Relaxed structures from a DFT study of these cases:
- bis(diethylamino)silane adsorbed on a full inhibitor layer of aniline (bound by aniline → C6H6N* + ½ H2; 5.4 per nm²) on bare Cu(111)
- the reaction SiH2(NEt2)2 → C8H21N2Si* + H* (by C-H scission; SiH2(NEt2)2 = bis(diethylamino)silane) at a full inhibitor layer of aniline (bound by aniline → C6H6N* + ½ H2; 5.4 per nm²) on bare Cu(111)
- the reaction [C6H6N]* + SiH2(NEt2)2 → NEt2* + [C6H6N]SiH2(NEt2) (SiH2(NEt2)2 = bis(diethylamino)silane) at a full inhibitor layer of aniline (bound by aniline → C6H6N* + ½ H2; 5.4 per nm²) on bare Cu(111)
- bis(diethylamino)silane adsorbed on a full inhibitor layer of aniline (bound by aniline → C6H6N* + ½ H2; 5.4 per nm²), less one molecule per cell, on bare Cu(111)
- the reaction SiH2(NEt2)2 → C8H21N2Si* + H* (by C-H scission; SiH2(NEt2)2 = bis(diethylamino)silane) at a full inhibitor layer of aniline (bound by aniline → C6H6N* + ½ H2; 5.4 per nm²), less one molecule per cell, on bare Cu(111)
- the reaction [C6H5N]H* + SiH2(NEt2)2 → [C6H5N]SiH2(NEt2)* + HNEt2 (SiH2(NEt2)2 = bis(diethylamino)silane) at a full inhibitor layer of aniline (bound by aniline → C6H6N* + ½ H2; 5.4 per nm²), less one molecule per cell, on bare Cu(111)

They can include metastable forms and reference structures, such as a clean host or a free molecule. Learned potentials proposed many of the starting structures, and made any amorphous part.

A slab (C48Cu108H48N8), relaxed in r2SCAN+rVV10 with the first 54 atoms held:
212
Lattice="13.0813 0 0 -6.5407 11.3288 0 0 0 27.5" pbc="T T F"
Cu 2.907 0 6
Cu 7.267 0 6
Cu 11.628 0 6
Cu 0.727 1.259 6
Cu 5.087 1.259 6
Cu 9.448 1.259 6
Cu -1.454 2.518 6
Cu 2.907 2.518 6
Cu 7.267 2.518 6
Cu 0.727 3.776 6
Cu 5.087 3.776 6
Cu 9.448 3.776 6
Cu -1.454 5.035 6
Cu 2.907 5.035 6
Cu 7.267 5.035 6
Cu -3.634 6.294 6
Cu 0.727 6.294 6
Cu 5.087 6.294 6
Cu -1.454 7.553 6
Cu 2.907 7.553 6
Cu 7.267 7.553 6
Cu -3.634 8.811 6
Cu 0.727 8.811 6
Cu 5.087 8.811 6
Cu -5.814 10.07 6
Cu -1.453 10.07 6
Cu 2.907 10.07 6
Cu 1.454 0 8.055
Cu 5.814 0 8.055
Cu 10.174 0 8.055
Cu -0.727 1.259 8.055
Cu 3.634 1.259 8.055
Cu 7.994 1.259 8.055
Cu 1.454 2.518 8.055
Cu 5.814 2.518 8.055
Cu 10.174 2.518 8.055
Cu -0.727 3.776 8.055
Cu 3.634 3.776 8.055
Cu 7.994 3.776 8.055
Cu -2.907 5.035 8.055
Cu 1.454 5.035 8.055
Cu 5.814 5.035 8.055
Cu -0.727 6.294 8.055
Cu 3.634 6.294 8.055
Cu 7.994 6.294 8.055
Cu -2.907 7.553 8.055
Cu 1.454 7.553 8.055
Cu 5.814 7.553 8.055
Cu -5.087 8.811 8.055
Cu -0.727 8.811 8.055
Cu 3.634 8.811 8.055
Cu -2.907 10.07 8.055
Cu 1.454 10.07 8.055
Cu 5.814 10.07 8.055
Cu -2.195 6.276 10.046
Cu 6.533 1.217 10.103
Cu 2.175 1.289 10.141
Cu 10.892 1.258 10.099
Cu 4.355 2.509 10.099
Cu 8.71 2.512 10.088
Cu 10.889 3.742 10.089
Cu 2.192 3.783 10.114
Cu 6.489 3.758 10.121
Cu 0.023 5.04 10.075
Cu 8.72 4.98 10.095
Cu 2.2 6.318 10.123
Cu 6.568 6.287 10.095
Cu 0.026 7.546 10.129
Cu 4.384 7.537 10.09
Cu 8.695 7.549 10.134
Cu -2.204 8.788 10.07
Cu 2.173 8.794 10.087
Cu 6.535 8.763 10.146
Cu -4.357 10.047 10.114
Cu -0.047 10.045 10.135
Cu 4.382 10.035 10.078
Cu -6.524 11.326 10.089
Cu -2.23 11.307 10.123
Cu 2.138 11.325 10.07
Cu -0.028 2.477 10.161
Cu 4.338 5.009 10.152
Cu -1.426 5.031 12.014
Cu 9.449 6.207 12.039
Cu -1.455 7.484 12.026
Cu 7.246 10.038 12.049
Cu 2.903 10.15 11.997
Cu 11.617 0.004 12.061
Cu 5.081 1.21 12.069
Cu 9.405 1.226 12.087
Cu 7.254 2.465 12.093
Cu 0.723 3.756 12.068
Cu 7.289 4.982 12.08
Cu 5.17 6.256 12.058
Cu -1.602 10.005 12.144
Cu 2.82 0.057 12.186
Cu 11.612 2.537 12.25
Cu 2.98 2.613 12.186
Cu 9.42 3.685 12.235
Cu 2.871 5.163 12.193
Cu 0.714 6.299 12.222
Cu 3.051 7.67 12.152
Cu -3.682 8.697 12.178
Cu 0.789 8.786 12.178
Cu 5.167 8.803 12.219
Cu 0.663 11.299 12.247
Cu 0.68 1.243 12.268
Cu 5.149 3.756 12.313
N 1.879 5.96 13.818
N -2.694 9.301 13.801
N 0.494 10.013 13.754
N 1.791 0.662 13.854
N 10.731 3.247 13.891
N 3.965 3.293 13.877
H -1.633 6.782 13.907
N 4.067 8.579 13.878
H -0.43 9.613 13.931
H -2.386 4.244 14.106
H 3.504 4.162 14.142
H 8.246 5.425 14.071
H 2.308 6.848 14.078
H 3.643 9.491 14.053
H 7.227 9.482 14.063
H -3.123 10.159 14.143
H 5.282 0.928 14.231
H 2.246 1.517 14.169
H 0.732 3.518 14.175
H 11.559 0.717 14.314
H 5.26 6.205 14.432
H 8.378 0.846 14.598
H 7.262 3.193 14.603
C -1.807 7.265 14.876
C -2.365 8.545 14.939
C 1.488 5.364 15.024
C -5.629 9.99 15.009
C 1.017 10.239 15.045
C -5.07 11.273 15.017
C 4.924 1.407 15.147
C 4.266 2.639 15.083
C 10.846 2.587 15.121
C 0.916 4.091 15.089
C 8.064 5.134 15.114
C 4.318 8.031 15.122
C 11.325 1.275 15.223
C 4.889 6.762 15.295
C 8.194 0.106 15.374
C 7.516 3.887 15.4
H 0.255 8.386 15.813
H -1.054 5.565 15.93
H 8.786 7.008 15.86
C -1.482 6.554 16.021
C 8.393 6.03 16.109
C 0.743 9.319 16.065
C 1.693 6.05 16.229
H 2.115 7.045 16.2
H 6.812 8.307 16.152
C -2.586 9.082 16.216
C 7.216 9.312 16.195
H 3.582 9.765 16.175
C 1.768 0.51 16.265
H 2.218 1.492 16.295
H 0.157 2.537 16.333
C 3.866 3.22 16.299
C 10.573 3.271 16.319
C 0.585 3.526 16.309
H 3.338 4.163 16.279
H 10.174 4.275 16.274
C 3.96 8.756 16.286
H -3.02 10.068 16.302
C 5.149 0.783 16.365
H -0.885 11.159 16.388
C 11.582 0.706 16.459
H 5.445 11.035 16.503
H 5.312 5.166 16.637
C 4.953 6.183 16.556
C 8.48 0.4 16.699
C 7.318 3.541 16.735
H 8.921 1.354 16.936
H 6.908 2.57 16.979
C -1.702 7.103 17.278
C 1.356 5.483 17.448
C -2.254 8.376 17.36
C 1.033 9.618 17.386
C -5.583 9.899 17.426
C -5.034 11.173 17.449
C 4.109 2.603 17.515
C 0.801 4.212 17.5
C 8.117 5.726 17.465
C 4.019 8.189 17.537
C 4.744 1.368 17.56
C 11.359 1.414 17.636
C 10.833 2.698 17.554
C 7.622 4.429 17.75
C 4.465 6.859 17.705
C 1.624 10.834 17.714
H -1.46 6.539 18.17
Cu 6.368 6.98 18.177
H 8.742 7.456 18.165
H 0.782 8.896 18.156
H -2.433 8.834 18.328
H 7.3 9.359 18.346
H 1.747 0.328 18.39
H 3.779 3.09 18.427
H 0.528 3.755 18.444
H 1.521 6.05 18.357
H 3.672 8.76 18.391
H 4.934 0.868 18.502
H 10.623 3.271 18.45
N 8.197 6.661 18.49
H 11.586 0.961 18.595
H 4.223 6.301 18.61
H 1.834 11.089 18.747
H 7.447 4.168 18.788

A slab (C56Cu108H70N10Si), relaxed in r2SCAN+rVV10 with the first 54 atoms held:
245
Lattice="13.0813 0 0 -6.5407 11.3288 0 0 0 32.5" pbc="T T F"
Cu 2.907 0 6
Cu 7.267 0 6
Cu 11.628 0 6
Cu 0.727 1.259 6
Cu 5.087 1.259 6
Cu 9.448 1.259 6
Cu -1.454 2.518 6
Cu 2.907 2.518 6
Cu 7.267 2.518 6
Cu 0.727 3.776 6
Cu 5.087 3.776 6
Cu 9.448 3.776 6
Cu -1.454 5.035 6
Cu 2.907 5.035 6
Cu 7.267 5.035 6
Cu -3.634 6.294 6
Cu 0.727 6.294 6
Cu 5.087 6.294 6
Cu -1.454 7.553 6
Cu 2.907 7.553 6
Cu 7.267 7.553 6
Cu -3.634 8.811 6
Cu 0.727 8.811 6
Cu 5.087 8.811 6
Cu -5.814 10.07 6
Cu -1.453 10.07 6
Cu 2.907 10.07 6
Cu 1.454 0 8.056
Cu 5.814 0 8.056
Cu 10.174 0 8.056
Cu -0.727 1.259 8.056
Cu 3.634 1.259 8.056
Cu 7.994 1.259 8.056
Cu 1.454 2.518 8.056
Cu 5.814 2.518 8.056
Cu 10.174 2.518 8.056
Cu -0.727 3.776 8.056
Cu 3.634 3.776 8.056
Cu 7.994 3.776 8.056
Cu -2.907 5.035 8.056
Cu 1.454 5.035 8.056
Cu 5.814 5.035 8.056
Cu -0.727 6.294 8.056
Cu 3.634 6.294 8.056
Cu 7.994 6.294 8.056
Cu -2.907 7.553 8.056
Cu 1.454 7.553 8.056
Cu 5.814 7.553 8.056
Cu -5.087 8.811 8.056
Cu -0.727 8.811 8.056
Cu 3.634 8.811 8.056
Cu -2.907 10.07 8.056
Cu 1.454 10.07 8.056
Cu 5.814 10.07 8.056
Cu -2.199 6.278 10.049
Cu 0.018 0 10.089
Cu 8.677 0.001 10.066
Cu 6.535 1.225 10.106
Cu 2.176 1.291 10.144
Cu 10.89 1.263 10.097
Cu 4.354 2.511 10.1
Cu 8.711 2.521 10.096
Cu 10.885 3.744 10.097
Cu 2.19 3.782 10.116
Cu 6.489 3.76 10.123
Cu 0.019 5.038 10.077
Cu 8.722 4.982 10.103
Cu 2.196 6.318 10.126
Cu 6.571 6.285 10.098
Cu 0.025 7.543 10.133
Cu 4.384 7.537 10.081
Cu 8.697 7.547 10.133
Cu -2.203 8.787 10.068
Cu 2.169 8.798 10.08
Cu 6.539 8.765 10.136
Cu -4.353 10.047 10.114
Cu -0.045 10.048 10.131
Cu 4.379 10.042 10.066
Cu -2.228 11.309 10.122
Cu -0.028 2.477 10.164
Cu 4.336 5.011 10.153
Cu -1.434 5.034 12.017
Cu 5.175 6.255 12.05
Cu -1.46 7.482 12.033
Cu 7.247 10.039 12.042
Cu 2.899 10.158 11.984
Cu 11.619 0.014 12.055
Cu 5.082 1.21 12.069
Cu 9.402 1.234 12.083
Cu 7.258 2.47 12.108
Cu 0.72 3.753 12.07
Cu 7.298 4.971 12.099
Cu 9.438 6.2 12.057
Cu 3.035 7.658 12.13
Cu -1.603 10.003 12.135
Cu 2.826 0.056 12.185
Cu 2.983 2.612 12.195
Cu 2.86 5.154 12.194
Cu 0.704 6.292 12.235
Cu -3.682 8.685 12.172
Cu 0.778 8.784 12.174
Cu 5.155 8.825 12.178
Cu 0.663 11.3 12.242
Cu 0.692 1.244 12.278
Cu 11.609 2.544 12.252
Cu 9.419 3.694 12.29
Cu 5.155 3.752 12.309
N 0.487 10.012 13.746
N 1.864 5.941 13.832
N 3.984 8.552 13.762
N -2.703 9.261 13.804
N 1.818 0.647 13.867
N 10.763 3.236 13.933
N 3.991 3.292 13.884
H -0.442 9.628 13.935
H -1.748 6.708 13.959
H 3.54 9.441 14.001
H 7.27 9.463 14.004
H 2.296 6.828 14.084
H -3.119 10.13 14.132
H 11.545 0.685 14.226
H 5.333 0.937 14.231
H 2.269 1.499 14.195
H 0.706 3.509 14.187
H -2.315 4.228 14.17
H 3.526 4.158 14.153
H 5.225 6.17 14.156
H 8.367 0.837 14.601
H 8.326 5.417 14.632
C -1.847 7.231 14.917
C 1.51 5.331 15.04
C 4.329 7.964 14.983
C -2.368 8.53 14.952
C -5.592 9.945 14.965
C 1.043 10.212 15.027
C -5.036 11.23 15.011
C 4.983 1.417 15.149
C 10.906 2.533 15.134
C 4.314 2.644 15.089
C 0.931 4.06 15.104
C 4.943 6.712 15.067
C 11.351 1.204 15.166
H 7.464 3.164 15.234
C 8.214 0.079 15.367
C 8.167 5.151 15.676
H 0.34 8.326 15.765
C 7.685 3.892 16.008
H -1.019 5.586 16.006
C 0.816 9.261 16.03
C -1.446 6.578 16.073
H 6.806 8.24 16.056
C 7.232 9.231 16.125
H 3.565 9.61 16.131
H 2.224 6.973 16.228
C 4.026 8.632 16.18
C -2.526 9.121 16.214
C 1.8 0.431 16.278
H 2.261 1.407 16.34
H 0.221 2.48 16.345
C 3.931 3.231 16.308
C 0.646 3.471 16.324
H 3.423 4.184 16.294
H 5.649 5.153 16.339
C 1.77 5.992 16.251
C 5.198 6.131 16.298
H -2.945 10.115 16.277
H 5.45 10.878 16.343
C 11.619 0.562 16.361
C 5.226 0.798 16.368
C 10.692 3.164 16.373
H 10.346 4.188 16.394
H 8.832 7.06 16.394
H -0.8 11.178 16.388
C 8.532 0.345 16.689
C 8.455 6.081 16.664
H 8.968 1.3 16.935
C 7.483 3.579 17.348
C -1.572 7.197 17.312
C 1.149 9.528 17.348
C 4.287 8.051 17.408
C -2.127 8.47 17.368
C -5.584 9.792 17.371
C -5.025 11.061 17.439
C 4.18 2.613 17.522
C 0.913 4.134 17.519
C 1.476 5.402 17.47
C 4.862 6.787 17.477
C 11.43 1.208 17.577
C 4.818 1.379 17.563
C 10.943 2.506 17.567
H 7.096 2.606 17.618
C 1.727 10.746 17.69
C 8.247 5.764 18.005
H 0.951 8.776 18.105
H -1.236 6.698 18.209
C 7.757 4.506 18.347
H 4.026 8.579 18.317
H -2.23 8.987 18.319
H 7.252 9.243 18.279
H 1.741 0.188 18.398
H 3.859 3.104 18.434
H 1.709 5.944 18.383
H 5.029 6.304 18.433
H 11.645 0.699 18.509
H 5.014 0.878 18.504
H 10.749 3.017 18.5
H 0.69 3.65 18.463
H -4.095 7.549 18.533
H 1.978 10.972 18.721
N 8.49 6.787 19.002
H -2.198 4.822 19.198
H 7.573 4.252 19.385
H 5.341 10.027 19.376
Cu 6.847 7.547 19.693
H -0.625 5.275 19.786
C -1.646 5.05 20.114
H 0.268 7.294 20.114
H 3.442 6.467 20.198
H -0.884 8.632 20.183
C 5.177 9.729 20.419
H -1.148 2.988 20.553
Si 9.174 6.534 20.648
H 2.754 8.046 20.581
N 5.475 8.324 20.573
H 4.111 9.919 20.624
N -2.23 6.247 20.712
C -0.353 7.892 20.785
C -1.634 3.838 21.039
C 3.301 7.198 20.998
H -5.999 10.513 21.081
H 12.295 0.359 21.178
H 8.348 5.423 21.18
H 10.432 3.542 21.307
C 6.022 10.635 21.318
H -4.109 7.801 21.383
H 0.317 8.418 21.467
C -1.333 7.025 21.565
C 4.659 7.646 21.554
H 2.68 6.745 21.777
H 5.193 6.767 21.929
H -1.087 4.05 21.96
H -0.781 6.345 22.225
H -1.935 7.66 22.218
H 4.484 8.296 22.427
H 5.882 10.385 22.371

A slab (C46Cu108H52N8), relaxed in r2SCAN+rVV10 with the first 54 atoms held:
214
Lattice="13.0813 0 0 -6.5407 11.3288 0 0 0 32.5" pbc="T T F"
Cu 2.907 0 6
Cu 7.267 0 6
Cu 11.628 0 6
Cu 0.727 1.259 6
Cu 5.087 1.259 6
Cu 9.448 1.259 6
Cu -1.454 2.518 6
Cu 2.907 2.518 6
Cu 7.267 2.518 6
Cu 0.727 3.776 6
Cu 5.087 3.776 6
Cu 9.448 3.776 6
Cu -1.454 5.035 6
Cu 2.907 5.035 6
Cu 7.267 5.035 6
Cu -3.634 6.294 6
Cu 0.727 6.294 6
Cu 5.087 6.294 6
Cu -1.454 7.553 6
Cu 2.907 7.553 6
Cu 7.267 7.553 6
Cu -3.634 8.811 6
Cu 0.727 8.811 6
Cu 5.087 8.811 6
Cu -5.814 10.07 6
Cu -1.453 10.07 6
Cu 2.907 10.07 6
Cu 1.454 0 8.056
Cu 5.814 0 8.056
Cu 10.174 0 8.056
Cu -0.727 1.259 8.056
Cu 3.634 1.259 8.056
Cu 7.994 1.259 8.056
Cu 1.454 2.518 8.056
Cu 5.814 2.518 8.056
Cu 10.174 2.518 8.056
Cu -0.727 3.776 8.056
Cu 3.634 3.776 8.056
Cu 7.994 3.776 8.056
Cu -2.907 5.035 8.056
Cu 1.454 5.035 8.056
Cu 5.814 5.035 8.056
Cu -0.727 6.294 8.056
Cu 3.634 6.294 8.056
Cu 7.994 6.294 8.056
Cu -2.907 7.553 8.056
Cu 1.454 7.553 8.056
Cu 5.814 7.553 8.056
Cu -5.087 8.811 8.056
Cu -0.727 8.811 8.056
Cu 3.634 8.811 8.056
Cu -2.907 10.07 8.056
Cu 1.454 10.07 8.056
Cu 5.814 10.07 8.056
Cu -2.193 6.277 10.045
Cu 4.393 7.53 10.048
Cu 6.541 1.234 10.101
Cu 2.172 1.282 10.141
Cu 10.892 1.257 10.103
Cu 4.361 2.512 10.091
Cu 8.715 2.513 10.105
Cu 10.881 3.745 10.095
Cu 2.193 3.768 10.11
Cu 0.017 5.031 10.071
Cu 8.706 4.979 10.117
Cu 2.178 6.276 10.057
Cu 6.555 6.281 10.124
Cu 8.696 7.548 10.135
Cu 0.033 7.552 10.137
Cu -2.197 8.787 10.072
Cu 2.148 8.835 10.052
Cu 6.546 8.768 10.113
Cu -4.36 10.046 10.113
Cu 4.377 10.023 10.106
Cu -0.056 10.059 10.14
Cu -6.535 11.326 10.087
Cu -2.233 11.311 10.126
Cu 2.148 11.322 10.093
Cu -0.033 2.472 10.155
Cu 6.503 3.786 10.165
Cu 4.35 5.017 10.174
Cu 2.914 7.628 11.93
Cu -1.411 5.033 12.011
Cu -3.58 6.207 12.028
Cu -1.449 7.482 12.039
Cu 7.235 10.036 12.035
Cu 5.086 1.218 12.058
Cu 9.416 1.209 12.097
Cu 7.269 2.496 12.113
Cu 0.714 3.745 12.063
Cu 5.05 6.289 12.112
Cu 2.937 10.083 12.087
Cu 5.061 11.315 12.078
Cu 7.226 0.007 12.221
Cu 2.797 0.052 12.196
Cu 2.966 2.587 12.181
Cu 7.301 5.045 12.191
Cu 2.838 5.12 12.167
Cu 0.717 6.284 12.216
Cu -3.647 8.739 12.167
Cu 0.777 8.813 12.203
Cu 5.107 8.811 12.2
Cu -1.587 10.014 12.153
Cu 0.661 1.245 12.265
Cu 11.608 2.524 12.257
Cu 5.138 3.746 12.308
Cu 9.436 3.686 12.279
H 7.763 7.567 13.398
N 0.548 10.087 13.739
N 1.963 5.994 13.815
N 5.159 7.571 13.752
N -2.66 9.381 13.822
N 1.701 0.662 13.872
N 3.949 3.199 13.875
N 10.786 3.371 13.893
C 7.413 6.719 13.982
H 2.345 6.919 14.011
H -0.962 7.239 13.966
H 6.802 9.67 14.014
H -0.406 9.794 13.967
H 5.067 0.734 14.117
H -2.139 4.364 14.071
H 2.194 1.49 14.2
H 3.513 4.071 14.166
H -3.173 10.187 14.174
H 0.729 3.641 14.261
C 6.034 6.689 14.346
H 4.288 7.583 14.273
H 11.298 0.771 14.365
H 9.386 5.993 14.407
C 8.322 5.852 14.583
H 8.036 1.085 14.651
C -1.539 7.454 14.874
C -2.389 8.564 14.933
C 7.134 10.081 14.973
C 1.139 10.33 15.01
C -5.239 11.287 15.018
C 4.813 1.22 15.062
C 4.248 2.499 15.056
C 10.871 2.734 15.141
C 1.681 5.414 15.054
C 1.032 4.178 15.164
C 11.176 1.375 15.264
C 5.625 5.765 15.32
C 8.066 0.285 15.388
C 7.884 4.835 15.457
H 4.586 5.75 15.63
H 8.538 4.015 15.726
H 0.804 8.324 15.68
C 6.521 4.819 15.84
H -0.655 5.804 15.902
C -1.321 6.65 15.983
C 1.137 9.313 15.969
H 6.263 8.46 16.065
C 6.809 9.393 16.133
C 5.061 0.546 16.249
C 2.052 6.065 16.245
H 2.567 7.02 16.19
C -2.974 8.854 16.174
H -1.056 10.88 16.223
C 1.647 0.452 16.286
C 3.956 3.074 16.305
C 10.718 3.471 16.33
H 3.508 4.056 16.344
H -2.574 4.531 16.27
H -3.601 9.727 16.262
H 2.202 1.377 16.353
C 0.741 3.634 16.404
H 6.134 3.994 16.425
C 11.35 0.795 16.508
H 0.24 2.678 16.455
H 5.041 11.071 16.565
C 8.363 0.561 16.713
H 8.613 1.575 16.999
Cu 7.666 5.856 17.197
C -1.93 6.938 17.198
C -2.755 8.054 17.284
C 1.459 9.59 17.29
C 7.164 9.894 17.381
C -5.233 11.102 17.445
C 4.781 1.135 17.476
C 4.232 2.411 17.492
C 1.74 5.525 17.485
C 10.9 2.887 17.575
C 1.077 4.307 17.575
C 11.235 1.543 17.675
C 1.787 10.887 17.673
H 1.42 8.792 18.025
H -1.739 6.31 18.061
H -3.246 8.306 18.218
H 6.915 9.347 18.278
H 1.6 0.191 18.403
H 4.988 0.602 18.396
H 3.997 2.9 18.432
H 2.023 6.064 18.383
H 10.802 3.5 18.466
H 0.831 3.876 18.538
H 11.393 1.073 18.639
H 5.848 7.473 18.689
H 2.012 11.116 18.707
N 7.633 6.46 18.911
H 9.475 5.618 19.323
C 6.425 7.008 19.494
H 7.759 3.867 19.836
C 8.558 5.877 19.861
H 5.773 6.214 19.902
H 7.402 8.777 20.296
C 8.034 4.626 20.572
H 8.854 6.617 20.622
C 6.662 8.036 20.604
H 5.73 8.554 20.84
H 8.793 4.209 21.238
H 7.151 4.846 21.174
H 7.019 7.569 21.522

A molecule (C10H18N2Si), relaxed in r2SCAN+rVV10:
31
C10H18N2Si
N -0.688 0.921 -1.611
C -1.276 -0.338 -1.57
C -1.612 -0.941 -0.35
C -2.191 -2.201 -0.324
C -2.45 -2.892 -1.502
C -2.119 -2.299 -2.715
C -1.539 -1.04 -2.753
H -0.521 1.261 -2.546
H -1.413 -0.422 0.581
H -2.442 -2.646 0.631
H -2.901 -3.875 -1.475
H -2.314 -2.82 -3.645
H -1.284 -0.587 -3.705
Si -0.243 1.949 -0.288
H -1.413 2.318 0.547
H 0.307 3.122 -1.017
C 2.181 -0.751 0.055
C 2.151 0.756 0.283
N 0.874 1.25 0.791
C 0.595 0.991 2.196
C 1.372 1.893 3.149
H 1.424 -1.045 -0.672
H 1.99 -1.299 0.979
H 3.16 -1.061 -0.316
H 2.956 1.049 0.967
H 2.362 1.267 -0.663
H -0.475 1.135 2.364
H 0.803 -0.061 2.429
H 2.45 1.775 3.024
H 1.124 2.94 2.97
H 1.131 1.652 4.186

A slab (C50Cu108H64N9Si), relaxed in r2SCAN+rVV10 with the first 54 atoms held:
232
Lattice="13.0813 0 0 -6.5407 11.3288 0 0 0 30" pbc="T T F"
Cu 2.907 0 6
Cu 7.267 0 6
Cu 11.628 0 6
Cu 0.727 1.259 6
Cu 5.087 1.259 6
Cu 9.448 1.259 6
Cu -1.454 2.518 6
Cu 2.907 2.518 6
Cu 7.267 2.518 6
Cu 0.727 3.776 6
Cu 5.087 3.776 6
Cu 9.448 3.776 6
Cu -1.454 5.035 6
Cu 2.907 5.035 6
Cu 7.267 5.035 6
Cu -3.634 6.294 6
Cu 0.727 6.294 6
Cu 5.087 6.294 6
Cu -1.454 7.553 6
Cu 2.907 7.553 6
Cu 7.267 7.553 6
Cu -3.634 8.811 6
Cu 0.727 8.811 6
Cu 5.087 8.811 6
Cu -5.814 10.07 6
Cu -1.453 10.07 6
Cu 2.907 10.07 6
Cu 1.454 0 8.056
Cu 5.814 0 8.056
Cu 10.174 0 8.056
Cu -0.727 1.259 8.056
Cu 3.634 1.259 8.056
Cu 7.994 1.259 8.056
Cu 1.454 2.518 8.056
Cu 5.814 2.518 8.056
Cu 10.174 2.518 8.056
Cu -0.727 3.776 8.056
Cu 3.634 3.776 8.056
Cu 7.994 3.776 8.056
Cu -2.907 5.035 8.056
Cu 1.454 5.035 8.056
Cu 5.814 5.035 8.056
Cu -0.727 6.294 8.056
Cu 3.634 6.294 8.056
Cu 7.994 6.294 8.056
Cu -2.907 7.553 8.056
Cu 1.454 7.553 8.056
Cu 5.814 7.553 8.056
Cu -5.087 8.811 8.056
Cu -0.727 8.811 8.056
Cu 3.634 8.811 8.056
Cu -2.907 10.07 8.056
Cu 1.454 10.07 8.056
Cu 5.814 10.07 8.056
Cu 6.534 1.208 10.097
Cu 10.891 1.233 10.072
Cu 2.174 1.282 10.137
Cu -0.003 2.478 10.109
Cu 4.346 2.501 10.091
Cu 8.711 2.515 10.065
Cu 6.487 3.749 10.097
Cu 2.175 3.779 10.114
Cu 10.904 3.756 10.071
Cu 4.319 5.002 10.14
Cu 8.729 5.032 10.091
Cu 0.006 5.056 10.093
Cu -2.215 6.283 10.106
Cu 2.188 6.316 10.134
Cu 6.551 6.281 10.089
Cu 4.361 7.537 10.084
Cu 0.029 7.552 10.15
Cu -2.184 8.793 10.079
Cu 2.175 8.8 10.096
Cu -0.03 10.048 10.146
Cu 4.386 10.034 10.079
Cu -4.354 10.061 10.11
Cu -6.524 11.321 10.097
Cu -2.224 11.306 10.128
Cu 2.146 11.326 10.069
Cu -4.358 7.557 10.157
Cu 6.534 8.745 10.164
Cu 7.254 4.94 12.04
Cu 2.931 10.156 12
Cu 11.622 0.003 12.088
Cu 5.101 1.216 12.068
Cu 9.45 1.269 12.092
Cu 7.282 2.461 12.063
Cu 11.598 2.49 12.116
Cu 0.67 3.739 12.061
Cu 9.463 3.73 12.097
Cu -1.479 4.988 12.083
Cu 5.112 6.237 12.054
Cu -1.431 7.496 12.062
Cu 7.249 10.013 12.064
Cu 2.811 0.093 12.189
Cu 2.957 2.602 12.175
Cu 2.809 5.125 12.189
Cu 9.463 6.247 12.237
Cu 3.007 7.633 12.154
Cu -3.604 8.816 12.172
Cu 0.793 8.814 12.218
Cu 5.144 8.798 12.245
Cu -1.516 10.039 12.16
Cu 0.717 11.323 12.248
Cu 0.664 1.252 12.269
Cu 5.114 3.736 12.261
Cu 0.69 6.296 12.253
Cu 7.29 7.428 12.291
N 3.954 3.308 13.847
H 7.814 4.144 13.822
N 3.953 8.396 13.807
N -2.612 9.517 13.799
N 0.71 10.122 13.83
N 1.798 0.777 13.861
N 1.786 5.865 13.868
N 8.44 6.791 13.888
H 7.272 9.607 14.017
H 0.23 3.65 14.1
H 3.454 4.156 14.116
H 5.222 5.996 14.131
H -1.608 6.992 14.078
H 3.491 9.261 14.087
H -0.202 9.755 14.102
H -3.045 10.392 14.093
H 5.565 1.128 14.196
H 2.238 1.639 14.177
H 2.3 6.697 14.153
H -4.308 7.677 14.262
H 9.07 0.724 14.351
C 8.043 4.548 14.817
C 1.405 0.083 15.016
C 0.524 4.115 15.046
C 1.313 5.27 15.044
C 8.356 5.902 14.971
C -1.719 7.561 15.007
C 4.367 7.789 15.004
C -2.248 8.857 14.985
C -5.658 10.117 14.975
C 1.388 10.359 15.041
C 5.17 1.574 15.114
C 4.346 2.7 15.053
C 4.994 6.542 15.053
C 8.826 0.094 15.206
H 7.745 2.631 15.714
C 8.004 3.668 15.886
H 6.773 8.397 16.057
H 0.4 8.74 16.056
C 7.139 9.412 16.132
H -0.548 2.659 16.188
C 0.07 3.549 16.229
H 3.26 4.115 16.249
H -1.057 5.913 16.187
C -1.403 6.936 16.202
C 4.144 8.454 16.216
C -2.442 9.502 16.217
H 3.729 9.451 16.196
C 1.065 9.588 16.171
H -2.872 10.495 16.229
C 1.589 0.664 16.28
C 5.551 1.039 16.337
H 1.995 1.665 16.346
C 3.902 3.246 16.268
H 5.864 5.021 16.271
C 1.64 5.835 16.29
C 5.361 5.976 16.265
C 8.619 6.343 16.278
H 2.25 6.731 16.323
H 6.197 0.175 16.361
H -4.211 7.384 16.444
C 9.321 0.42 16.465
H 9.986 1.271 16.567
C 8.273 4.122 17.173
C 8.58 5.468 17.352
C -1.561 7.605 17.412
C 4.474 7.87 17.427
C -2.09 8.889 17.408
C 1.536 9.936 17.426
C -5.742 9.995 17.378
C -5.257 11.296 17.44
C 5.121 1.601 17.533
C 4.291 2.714 17.486
C 0.413 4.109 17.457
C 1.204 5.255 17.472
C 5.085 6.623 17.464
C 2.387 11.028 17.588
H 8.237 3.438 18.012
H 8.794 5.851 18.344
H -1.294 7.116 18.339
H 4.268 8.412 18.343
H 1.234 9.344 18.284
H -2.241 9.428 18.338
H 7.13 9.431 18.278
H 1.448 0.448 18.399
H 3.933 3.181 18.399
H 0.054 3.666 18.379
H 1.484 5.715 18.414
H 5.366 6.163 18.405
H 5.438 1.176 18.477
H 11.7 1.538 18.621
H 2.744 11.306 18.574
H 5.123 10.541 19.101
H -1.996 5.251 19.391
H 9.69 2.466 19.713
Si 11.032 1.85 19.913
H 4.143 9.625 20.228
C 4.911 10.409 20.165
H -0.511 5.653 20.254
H 0.628 2.139 20.422
C -1.579 5.456 20.378
H 6.496 8.966 20.505
N 10.919 0.326 20.691
H -6.093 10.654 20.72
N -1.209 3.037 20.814
H -2.045 6.364 20.771
C 6.175 9.941 20.879
H 0.744 3.787 20.999
H 8.183 0.418 21.074
C 0.197 2.845 21.142
H 2.179 10.074 21.248
C -1.819 4.267 21.299
H 10.186 4.106 21.402
C 2.191 11.058 21.719
C 10.161 0.222 21.93
H 6.016 9.847 21.955
H -1.445 4.487 22.306
H 10.143 1.208 22.408
C 0.421 2.319 22.555
H 4.143 10.891 22.633
H -0.064 1.349 22.673
H 1.66 10.979 22.67
H 1.487 2.203 22.767
H 0.004 3 23.299
